DFT results

At the r²SCANh level, Mg8Be8Sn16BiP31 (P1) shows a total magnetic moment per atom of 0.00 Bohr magnetons per atom.

According to r²SCAN, ScZrPt6 (P63/mmc) has a total magnetic moment per atom of 0.00 Bohr magnetons per atom.

According to r²SCAN, Rb3SrIO6 (R-3c) has a total magnetic moment per atom of 0.00 Bohr magnetons per atom.

According to r²SCAN+rVV10, As4O6 (arsenic(III) oxide) (I-43m) has a total magnetic moment per atom of 0.00 Bohr magnetons per atom.

According to optB86b-vdW, KMgAs (P4/nmm) has a total magnetic moment per atom of 0.00 Bohr magnetons per atom.

At the r²SCAN level, Fe2Co3Si (P-3m1) shows a total magnetic moment per atom of 1.82 Bohr magnetons per atom.

At the r²SCAN level, InSnBr4 (C2/m) shows a total magnetic moment per atom of 0.00 Bohr magnetons per atom.

At the r²SCAN+rVV10 level, ScIn2W2N4 (R-3m) shows a total magnetic moment per atom of 0.00 Bohr magnetons per atom.

At the r²SCAN level, Y2In4O9 (P63cm) shows a total magnetic moment per atom of 0.00 Bohr magnetons per atom.

At the r²SCAN+U level, Ni16MnSi7O32 (P-42m) (remark: the magnetic order is undecided) shows a total magnetic moment per atom of 0.05 Bohr magnetons per atom.

According to GGA-PBEsol, CaCuGa (Pnma) has a total magnetic moment per atom of 0.00 Bohr magnetons per atom.

According to r²SCAN+U, Zn3RuW4O16 (P2/c) has a total magnetic moment per atom of 0.00 Bohr magnetons per atom.